DFT results

formula, symmetry, theory, result
Rb2TlPO4, Imm2, AFQMC, E_coh 4.428 eV per atom
ZrNi2P2, I4/mmm, CHGNet 0.3.0 (machine-learned potential), average volume per atom 13.2 Å^3/atom